{"formula": "B2 LuMg", "sg": "Pm-3m", "xc": "r2SCAN", "computed band gap [eV]": 0.0}
{"formula": "MgGa2Te4", "sg": "I-4", "xc": "r²SCAN+rVV10", "r2SCAN-BTE κl ∥ a at 300 K [W/mK]": 3.66, "κL along b at 300 K (r2SCAN, phonon BTE) [W/mK]": 3.66, "κph ∥ c (300 K, BTE, r2SCAN) [W/mK]": 5.02, "thermal-conductivity-weighted median phonon mean free path at 300 K from r2SCAN BTE calculations [nm]": 77.4, "directionally averaged lattice thermal conductivity κl at 300 K for a monoisotopic composition (Peierls–Boltzmann equation, r2SCAN) [W/mK]": 4.20, "r2SCAN BTE 4ph share of heat-carrying phonon scattering at T = 300 K [%]": 9.0}
{"formula": "KInSe2", "sg": "Fdd2", "xc": "r²SCAN+rVV10", "magnetic moment per atom [Bohr magnetons per atom]": 0.0}
{"formula": "calcite-type GaBO3", "sg": "R-3c", "xc": "r2SCAN", "magnetic moment per atom [Bohr magnetons per atom]": 0.0}
{"formula": "Ba2TiOF6", "sg": "Cc", "xc": "HSE06, of the electrons alone, at long wavelengths", "double refraction": 0.124, "real part of the refractive index": 1.606}
{"formula": "Zr3Al3N", "sg": "Fd-3m", "xc": "r2SCAN", "formation energy from the elements [eV per atom]": -0.9}
{"formula": "Pd3S2", "sg": "R32", "xc": "r2SCAN", "formation energy from the elements [eV per atom]": -0.3}
{"formula": "Sc2GeTe4", "sg": "C2/m", "xc": "r2SCAN", "high-frequency dielectric constant ε∞ (r2SCAN)": 14.71}
{"formula": "In4Sb2S9", "sg": "P-3c1", "xc": "r²SCAN's bands fitted to HSE06's (with spin-orbit coupling)", "Eg of the adopted band structure in HSE06 with spin-orbit interaction [eV]": 1.42}
{"formula": "ZnHPO4·H2O", "sg": "P-1", "case": "element: O, site: O2", "xc": "BSE on r²SCAN", "E_CBM − E_peak for the first O K-edge XANES peak (BSE) [eV]": -0.4, "X-ray linear dichroism (XLD) at the oxygen K edge [Mb]": 3.44}
{"formula": "(110) Mg2VRh5B2 surface", "sg": "P4/mbm", "xc": "PBEsol", "E_surf [J m-2]": 2.4}
{"formula": "Co5Ru3", "sg": "Cmmm", "xc": "r²SCAN+DMFT at 600 K with a fixed double counting", "remark": "with mostly assumed scattering", "paramagnetic-state electron thermal conductivity at 600 K from dynamical mean-field theory [W/mK]": 62.3}
{"formula": "Ca2Ni(OH)6", "sg": "P2_1/c", "xc": "r²SCAN+U", "atomic volume [Å3/atom]": 9}
{"formula": "CrB-type ZrAl", "xc": "r²SCAN, with independent particles", "k (film, λ = 365 nm)": 2.32, "film refractive index at 365 nm": 2.78}
{"formula": "BeB2C2", "sg": "Pmmn", "xc": "Boltzmann equation in r²SCAN", "coherence fraction κC/(κP + κC) at 300 K from r2SCAN BTE calculations [%]": 0.49, "max-to-min anisotropy ratio of the phonon thermal conductivity at 300 K from r²SCAN BTE calculations": 3.84, "minimum principal component of κph(300 K) from the BTE at the r²SCAN level [W/mK]": 42.71, "average phonon linewidth-to-frequency ratio at 300 K from the Boltzmann transport equation with r2SCAN [%]": 0.43, "isotropic average of the lattice thermal conductivity at 300 K at the r2SCAN level [W/mK]": 122.17}
{"formula": "YScS2", "sg": "R-3m", "xc": "r²SCAN, with independent particles", "k (film, λ = 365 nm)": 0.31, "film refractive index at 365 nm": 1.34}